DFT results

With PBEsol, we obtain for a neutral V_Ba center (7-fold site) in rhombohedral Ba₄Zn₃ [R3̄m] (periodic cell with 28 atoms) a DOS within ~0.4 eV of E_F of 1.044 states/eV per atom.
Calculations on Hf2TiN3 [P21/m] with HSE06 yield a DOS within ~0.4 eV of E_F of 0.297 states/eV per atom.
Calculations on Pt3Ni5Ge5Si3 [Cm] with N12 yield a DOS within ~0.4 eV of E_F of 0.324 states/eV per atom.
With HSE06, we obtain for a K_Ba center (14-fold site) in hexagonal Ba₃Ga₂Al₃ [P6₃/mmc] (1-in-12 replacement) a DOS within ~0.4 eV of E_F of 0.371 states/eV per atom.
With HSE06, we obtain for a N_C center (next to 6 Ti) in rhombohedral Ta₂Ti₃C₅ [R3̄m] (1-in-20 replacement) a DOS within ~0.4 eV of E_F of 0.205 states/eV per atom.
Calculations on a Zr_Ta center in orthorhombic Hf₂TaMoSi₂ [Pmc2₁] (1-in-4 replacement) with PBEsol yield a DOS within ~0.4 eV of E_F of 0.372 states/eV per atom.
Calculations on C substituting for N in RuN2 [Pnnm] (25% C) with r²SCAN yield a DOS within ~0.4 eV of E_F of 0.397 states/eV per atom.
With r²SCAN, we obtain for a neutral V_Sr center in hexagonal SrAg₃Ga₂ [P6/mmm] (periodic cell with 36 atoms) a DOS within ~0.4 eV of E_F of 0.402 states/eV per atom.
With PBEsol, we obtain for monoclinic Ti₄VO₈ [C2/m] a DOS within ~0.4 eV of E_F of 0.441 states/eV per atom, a spin polarization near the Fermi level of 23.70 % and a largest local magnetic moment (spin contribution) of 1.034 Bohr magnetons.
With r2SCAN+SOC, we obtain for cubic Ti₃AlC [Pm3̄m] a DOS within ~0.4 eV of E_F of 0.637 states/eV per atom.
Calculations on Li substituting for Nb in Nb3Te [Pm-3n] (8.33% Li) with MVS yield a DOS within ~0.4 eV of E_F of 0.549 states/eV per atom.
Calculations on an As_P center (site 3 of 3) in monoclinic Ga₆Al₂N₅P₃ [Cm] (1-in-6 replacement) with r²SCAN yield a DOS within ~0.4 eV of E_F of 0.031 states/eV per atom.
Calculations on trigonal Pt₃SeS₃Te₂ [P3m1] with vdW-DF-C09 yield a DOS within ~0.4 eV of E_F of 0.326 states/eV per atom.
Calculations on trigonal Hf₃Zr₃MnSn₂ [P31m] with AM05 yield a DOS within ~0.4 eV of E_F of 1.008 states/eV per atom.
With HSE06, we obtain for the (112̄0) facet of B8 AlP (8.9 Å thin film) a DOS within ~0.4 eV of E_F of 0.147 states/eV per atom.
With r²SCAN, we obtain for Si substituting for Ga in Nb3GaC2 [P63/mmc] (1 in 8) a DOS within ~0.4 eV of E_F of 0.297 states/eV per atom.
With HISS, we obtain for rhombohedral Sr₆Ga₅N [R3̄c] a DOS within ~0.4 eV of E_F of 0.376 states/eV per atom.
Calculations on a neutral Sn vacancy (next to 6 Se) in Ti2Sn2SSe7 [P1] (36-atom cell) with LDA (remark: doubtful: the average over energy may be far from the value at the Fermi level itself, and can even change the other way) yield a DOS within ~0.4 eV of E_F of 0.319 states/eV per atom.
Calculations on Zr substituting for Sc in ScIrSn [P4/nmm] (1 in 8) with rVV10 (remark: doubtful: the average over energy may be far from the value at the Fermi level itself, and can even change the other way) yield a DOS within ~0.4 eV of E_F of 0.466 states/eV per atom.
Calculations on a neutral Sc vacancy (14-fold site) in Sc5Sn2Sb [I4/mcm] (32-atom cell) with r²SCAN (remark: doubtful: the average over energy may be far from the value at the Fermi level itself, and can even change the other way) yield a DOS within ~0.4 eV of E_F of 0.954 states/eV per atom.
Calculations on a Cl_P center (9-fold site) in hexagonal MgCo₆P₄ [P6̄m2] (1-in-12 replacement) with r2SCAN+rVV10 yield a DOS within ~0.4 eV of E_F of 0.602 states/eV per atom.
With r²SCAN, we obtain for LaIrGe [P63/mmc] a DOS within ~0.4 eV of E_F of 0.759 states/eV per atom.
With PBEsol, we obtain for a neutral V_Au center in hexagonal MnAu₂Al [P6₃/mmc] (periodic cell with 32 atoms) a DOS within ~0.4 eV of E_F of 0.408 states/eV per atom, a spin polarization near the Fermi level of -16.13 %, a total magnetic moment per cell of 32.86 Bohr magnetons and a largest local magnetic moment (spin contribution) of 4.168 Bohr magnetons.
With vdW-DF3-opt1, we obtain for a Pb_Sn center in α-Sn [Fd3̄m] (1-in-32 replacement) a DOS within ~0.4 eV of E_F of 0.107 states/eV per atom.